Computed values

Q: What does DFT-LDA give for cubic palladium(II) selenide (PdSe) (Fm-3m)?
A: The average DOS within approximately ±0.2 eV of the Fermi level is 0.549 states/eV per atom, the mean Fermi speed is 9.712 10⁵ m/s and the relative energy E_rel (reference: R-3m structure) is 19.52 meV atom⁻¹.

Task: estimate the TM result for L12 VRh3.
Answer: average DOS within approximately ±0.2 eV of the Fermi level 0.573 states/eV per atom and mean Fermi speed 4.874 10⁵ m/s

Task: estimate the r²SCAN result for trigonal Ag3In2 (P-3m1).
Answer: average DOS within approximately ±0.2 eV of the Fermi level 0.254 states/eV per atom

Task: estimate the r²SCAN result for tetragonal V2Ta5 (I4/mmm) (on the lattice of Zr2Ta5).
Answer: average DOS within approximately ±0.2 eV of the Fermi level 1.577 states/eV per atom

Q: What does r²SCAN give for hexagonal Ti3Ni2In3 (P-62m) (on the lattice of Ti3Rh2In3)?
A: The average DOS within approximately ±0.2 eV of the Fermi level is 0.592 states/eV per atom, the spin polarization P close to the Fermi level is 7.57 % and the maximum spin magnetic moment on a single atom is 0.398 μB.

Task: estimate the r²SCAN result for monoclinic Ga4N2PAs (Cm) (+1.12% shear strain between [010] and [100]).
Answer: average DOS within approximately ±0.2 eV of the Fermi level 0.088 states/eV per atom, strain energy 0.358 meV atom⁻¹ and τ 0.615 GPa

Task: estimate the vdW-DF-C09 result for tetragonal Sc3CoPt2 (P4/mmm).
Answer: average DOS within approximately ±0.2 eV of the Fermi level 0.599 states/eV per atom, spin polarization P close to the Fermi level -4.23 % and maximum spin magnetic moment on a single atom 0.486 μB

Q: What does rev-vdW-DF2 give for trigonal Rh2In2Sn (P-3m1)?
A: The average DOS within approximately ±0.2 eV of the Fermi level is 0.461 states/eV per atom.